* triclinic MgVO3 (P-1): r2SCAN+U electron m* at 9° relative to the c axis 5.1 m_e, effective mass m_n* for electrons 19° away from [11−1] 26 m_e, effective electron mass at 16° to the b* axis 38 m_e
* triclinic LiFe2Br8 (P-1): r2SCAN+U+rVV10 effective mass m_n* for electrons 3° away from [110] 18 m_e